The (102) surface of NdBi2O4Cl (space group P4/mmm) (ending in O over O and Bi) was studied in r2SCAN meta-GGA (remark: 4f levels left out), where its mean of the two principal surface stresses (tension positive) equals 0.9 N/m.